DFT results

Task: estimate the ωB97X-D3(BJ) result for the gas-phase formation of WH(O)2Cl and GeH3Cl from WO2Cl2 and GeH4 via ligand exchange.
Answer: S(products) − S(reactants) at 298 K and 1 bar 23.6 J/(mol K) and zero-point energy difference (products minus reactants) 2.0 kJ mol⁻¹

Q: What does ωB97X-D3(BJ) give for the gas-phase formation of TaH2F3 and SiH3F from TaHF4 and SiH4 via ligand exchange?
A: The S(products) − S(reactants) at 298 K and 1 bar is 13.8 J/(mol K) and the zero-point energy difference (products minus reactants) is 3.2 kJ mol⁻¹.

Task: estimate the ωB97X-D3(BJ) result for the gas-phase formation of Si(CH3)3(OCH3) and Al(CH3O)(CH3)2 from Si(CH3)2(OCH3)2 and Al(CH3)3 via ligand exchange.
Answer: S(products) − S(reactants) at 298 K and 1 bar 6.2 J/(mol K) and zero-point energy difference (products minus reactants) 3.2 kJ mol⁻¹

Task: estimate the ωB97X-D3(BJ) result for the gas-phase protolysis GeH(OCH3)3 + CH3OH → Ge(OCH3)4 + H2.
Answer: S(products) − S(reactants) at 298 K and 1 bar -55.7 J/(mol K) and zero-point energy difference (products minus reactants) -18.3 kJ mol⁻¹